With r2SCAN ΔSCF on r2SCAN+rVV10 geometries, we obtain for a surface F atom (bonded to Ti, and to Mo of the adsorbate; level with the adsorbate-free surface's top heavy atom) beside reacted MoO2Cl2 (turned into Cl2FMoO2 (with F from the slab, on F and Ti)) on fluorinated (101) surface of anatase TiO<sub>2</sub> carrying 5.2 terminal (singly bonded) and 5.2 bridging F per nm² (adsorbed at a surface density of 0.86 × 10¹⁴ per cm²) (remark: its lab check passed, but had no case like this; other products may be lower) a binding energy E<sub>b</sub> of the fluorine 1s level with respect to the vacuum level of the surface without adsorbates (calibrated to one measured line) of 691.42 eV.

With PBEsol ΔSCF on r2SCAN+rVV10 geometries, we obtain for an F atom (bonded to Si, and to Hf of the surface; F-Si 1.69 Å, F-surface Hf 2.34 Å; one of 2 alike) of intact adsorbed SiF4 on clean (001)-oriented monoclinic HfO<sub>2</sub> surface (adsorbed at a surface density of 0.95 × 10¹⁴ per cm²) (remark: its lab check passed, but had no case like this; the surface is metastable, as it has a lower form; at best metastable, as a reacted form is lower; a bond of the surface opens) a binding energy E<sub>b</sub> of the fluorine 1s level with respect to the vacuum level of the surface without adsorbates (calibrated to one measured line) of 692.00 eV.